Computed values

W5NiSi10P20 (space group Cmc21) by r2SCAN+rVV10 -> bulk modulus 83 GPa
Zr2GeSeS4 (space group R3m), start: r²SCAN by GW (G₀W₀@r2SCAN) -> calculated band gap 1.60 eV
Nb3Ru (space group Fm-3m), (331) surface by r²SCAN -> surface energy 2.75 J/m²
Na2Sn2W3O12 (space group I213) by r²SCAN -> magnetic moment 0.00 μB per atom
BiPdTe (space group P63/mmc) by r2SCAN+rVV10 -> density 9.90 g/cm³, energy above competing phases 353 meV/atom, cohesive energy 3.17 eV/atom, states at Fermi level 0.43 per eV per atom; vs experiment: BiPdTe (michenerite, P213): density = 10 g/cm³ (X-ray density, approximate)
BaIr2B2 (space group I4/mmm) by r²SCAN -> magnetic moment 0.00 μB per atom
Pt3In5 (space group R-3m), neutral Pt monovacancy (VPt), Pt-rich by r²SCAN -> formation energy 1.39 eV
LaHfTaO6 (space group Pna21), (210) surface, against: SiC by band alignment (HSE06, as a correction to r2SCAN) (remark: about 0.6 eV less on a face of like energy) -> barrier for electrons from cubic SiC by HSE06 2.96 eV
Li7MgGa3Al4O15 (space group C2/m) by r²SCAN -> formation energy -2.64 eV per atom
Li4CuGa2SbS8 (space group Pmn21), (130) surface by r2SCAN+rVV10 (remark: perhaps lowered by a distortion) -> surface energy 0.50 J/m²
Li2HgSn2F12 (space group P312), (11-20) surface by r2SCAN+rVV10 -> surface energy 0.58 J/m²
CeHfSi2O8 (space group I-4m2) by HSE06 -> calculated band gap 3.72 eV